crystal  symmetry  case  method  remark  result
bare AlN(10-10)  -  etch step CHF3(g) → CF2 (near the surface, with no covalent bond to it) + F (on 1 Al) + H (on 1 N) (CHF3 breaking its C-F bond), 0.93 nm² cell  r2SCAN+rVV10  -  highest occupied level of the slab (before the step, relative to vacuum) -5.85 eV; lowest unoccupied level of the slab (before the step, relative to vacuum) -2.73 eV; change in the cell's outward dipole (at the transition state, from the surface before the step) 0.09 e Å
Se_W in free-standing monolayer 2H-WSe2 under 2% biaxial compressive strain  -  -  rev-vdW-DF2  -  most stable charge with Fermi level in mid gap 0.00 e
product complex of the gas-phase protolysis CoCp2 + CH3OH → Co(CH3O)Cp + CpH  -  spin-1/2 state  ωB97X-D3(BJ)  -  Co-C distance (bond that the reaction breaks) 2.11 Å; Co-C Mayer bond order (bond that the reaction breaks) 1.07; H-O distance (bond that the reaction breaks) 4.49 Å; H-O Mayer bond order (bond that the reaction breaks) 0.00; Co-O distance (bond that the reaction forms) 1.80 Å; Co-O Mayer bond order (bond that the reaction forms) 0.91
vanadium on W's site in free-standing monolayer WS2 (2H) under 2% biaxial compression  -  -  HSE06 hybrid DFT  a hybrid suits the metal reservoir poorly; not checked against measurements  formation energy when neutral (from bcc V and bcc W) 0.06 eV
gaseous RhO(OH)⁺  -  doublet, cation of: hydroxooxorhodium  r2SCAN-D4//ωB97X-D3(BJ)  -  electronic energy of the quartet relative to the doublet 0.19 eV
reaction of SiCl(CH3)3 with SiH4 to form CH3SiCl(CH3)SiH3 and CH4 in the gas phase  -  -  ωB97X-D3(BJ)  -  Si-Si distance (new bond in the first product) 2.33 Å; Si-Si Mayer bond order (new bond in the first product) 0.93; Hirshfeld charge on the Si at the reaction site in the first product 0.29 e; H-C distance (new bond in the second product) 1.10 Å; H-C Mayer bond order (new bond in the second product) 1.00
rutile TiO2/ZrO2 (001) superlattice  -  1 and 3 cation planes in turn, stress-free, space group Cmmm, the ideal rutile cell's axes a ≤ b  DFT (PBEsol)  not checked against measurements  lattice constant a 4.785 Å; lattice constant b 4.785 Å; lattice constant c 3.171 Å; volume per formula unit 36.31 Å³; largest deviation of a cell angle from 90° 0.1 degrees
ZrC  Fm-3m, cubic  shear displacement of 1/2[110] across the (001) slip plane  RPBE on r2SCAN geometries  not checked against measurements  unstable stacking fault energy (relaxed only along the normal) 2642 mJ/m²